Calculated properties

| compound | symmetry | system | theory | remark | result |
|---|---|---|---|---|---|
| monoclinic HfO2 | P21/c | interstitial Au, net spin 0 μB at charge +1 and 1 μB at charge 0 | HSE06 + one-dimensional multiphonon theory | one charge is never the lowest (negative U); from an extrapolated curve; near or past the s-wave limit, so it only shows fast capture; such values missed their lab check badly, and real capture can be far faster | direct multiphonon capture cross-section at 300 K (electron capture at charge +1) 1.3e-13 cm²; direct multiphonon capture cross-section at 150 K (electron capture at charge +1) 2e-13 cm²; direct multiphonon capture cross-section at 450 K (electron capture at charge +1) 1.1e-13 cm²; direct multiphonon capture coefficient at 300 K (electron capture at charge +1) 1.2e-06 cm³/s; activation energy of the capture cross-section near 300 K (electron capture at charge +1) -0.01 eV |
| wurtzite GaN | P63mc | interstitial Ga, net spin 1 μB at charge +2 and 0 μB at charge +1 | HISS + one-dimensional multiphonon theory with HSE06 coupling | one vibration describes it poorly; near or past the s-wave limit, so it only shows fast capture; such values missed their lab check badly, and real capture can be far faster | direct multiphonon capture cross-section at 300 K (electron capture at charge +2) 5.4e-14 cm² |
| 4H-silicon carbide | #186 | silicon-site arsenic adjacent to a carbon vacancy, hexagonal-site C plus hexagonal-site Si, spin moment 0 μB at q = +1, 1 μB at q = 0 | DD-r²SCAN + one-dimensional multiphonon theory with HSE06 coupling | the carrier changes its orbital on the way; other routes probably dominate; such values missed their lab check badly, and real capture can be far faster | direct multiphonon capture cross-section at 300 K (hole capture at charge 0) 1.2e-24 cm² |
| beta-silicon nitride | - | silicon-site silver, spin state with total moment 3 μB for defect charge 0 and 2 μB for defect charge -1 | DD-r²SCAN + one-dimensional multiphonon theory with HSE06 coupling | from an extrapolated curve; other routes probably dominate; such values missed their lab check badly, and real capture can be far faster | direct multiphonon capture cross-section at 300 K (hole capture at charge -1) 1.5e-16 cm² |
| alpha-Al2O3 | R-3c | Hf on Al's site, net spin 0 μB at charge +1 and 1 μB at charge 0 | HISS + one-dimensional multiphonon theory with HSE06 coupling | such values missed their lab check badly, and real capture can be far faster | direct multiphonon capture cross-section at 300 K (electron capture at charge +1) 4e-15 cm² |
| baddeleyite (zirconia) | - | zirconium vacancy, μ_tot(q = -1) = 1 μB, μ_tot(q = -2) = 0 μB, q = -1 in a metastable atomic configuration | r²SCAN + one-dimensional multiphonon theory with HSE06 coupling | one charge is never the lowest (negative U); depends on where the coupling is taken; such values missed their lab check badly, and real capture can be far faster | direct multiphonon capture cross-section at 300 K (electron capture at charge -1) 2.2e-21 cm² |
| rutile titanium dioxide | - | titanium-site silver, μ_tot(q = 0) = 1 μB, μ_tot(q = -1) = 0 μB, q = 0 in a metastable atomic configuration | DD-r²SCAN + one-dimensional multiphonon theory with HSE06 coupling | the spin is unsure; depends on the cell's size; the host also self-traps holes; from an extrapolated curve; other routes probably dominate; such values missed their lab check badly, and real capture can be far faster | direct multiphonon capture cross-section at 300 K (hole capture at charge -1) 1.4e-18 cm² |
| IGZO | #10 | gallium-site gold, no cation disorder, net spin moment per supercell 0 μB in charge state 0 and 1 μB in charge state -1 | r²SCAN + one-dimensional multiphonon theory with HSE06 coupling | such values missed their lab check badly, and real capture can be far faster | direct multiphonon capture cross-section at 300 K (electron capture at charge 0) 1.4e-18 cm² |
| zinc oxide | - | zinc-site palladium, spin state with total moment 2 μB for defect charge +2 and 3 μB for defect charge +1 | DD-r²SCAN + one-dimensional multiphonon theory with HSE06 coupling | a lower electronic state was found; one vibration describes it poorly; other routes probably dominate; such values missed their lab check badly, and real capture can be far faster | direct multiphonon capture cross-section at 300 K (electron capture at charge +2) 9e-21 cm² |
| silicon | - | sulfur at a substitutional site adjacent to tin at a substitutional site, spin state with total moment 1 μB for defect charge +1 and 0 μB for defect charge 0 | HSE06 + one-dimensional multiphonon theory | from an extrapolated curve; other routes probably dominate; such values missed their lab check badly, and real capture can be far faster | direct multiphonon capture cross-section at 300 K (electron capture at charge +1) 3.1e-16 cm²; direct multiphonon capture cross-section at 150 K (electron capture at charge +1) 2.2e-16 cm²; direct multiphonon capture cross-section at 450 K (electron capture at charge +1) 5.1e-16 cm²; direct multiphonon capture coefficient at 300 K (electron capture at charge +1) 6.4e-09 cm³/s; activation energy of the capture cross-section near 300 K (electron capture at charge +1) 0.03 eV |
| low quartz (silica) | - | platinum interstitial, spin state with total moment 0 μB for defect charge 0 and 1 μB for defect charge -1 | r²SCAN + one-dimensional multiphonon theory with HSE06 coupling | one charge is never the lowest (negative U); one vibration describes it poorly; from an extrapolated curve; near or past the s-wave limit, so it only shows fast capture; such values missed their lab check badly, and real capture can be far faster | direct multiphonon capture cross-section at 300 K (electron capture at charge 0) 1.4e-15 cm² |
| beta-gallium oxide | #12 | nitrogen interstitial, μ_tot(q = +2) = 1 μB, μ_tot(q = +1) = 2 μB, q = +2 in a metastable atomic configuration | r²SCAN + one-dimensional multiphonon theory with HSE06 coupling | the host also self-traps holes; other routes probably dominate; the repulsion is overstated; such values missed their lab check badly, and real capture can be far faster | direct multiphonon capture cross-section at 300 K (hole capture at charge +1) 2.2e-22 cm² |
| gallium phosphide | - | gallium-site ruthenium, spin state with total moment 0 μB for defect charge +1 and 1 μB for defect charge 0 | HISS + one-dimensional multiphonon theory with HSE06 coupling | other routes probably dominate; such values missed their lab check badly, and real capture can be far faster | direct multiphonon capture cross-section at 300 K (hole capture at charge 0) 7.4e-21 cm² |
| zinc-blende SiGe | - | silicon-site technetium, atomically ordered alloy, net magnetization 2 μB/cell (q = +1), 1 μB/cell (q = 0) | HSE06 + one-dimensional multiphonon theory | other routes probably dominate; such values missed their lab check badly, and real capture can be far faster | direct multiphonon capture cross-section at 300 K (hole capture at charge 0) 4.7e-20 cm²; direct multiphonon capture cross-section at 150 K (hole capture at charge 0) 8.1e-20 cm²; direct multiphonon capture cross-section at 450 K (hole capture at charge 0) 3.3e-20 cm²; direct multiphonon capture coefficient at 300 K (hole capture at charge 0) 8e-13 cm³/s; activation energy of the capture cross-section near 300 K (hole capture at charge 0) -0.02 eV |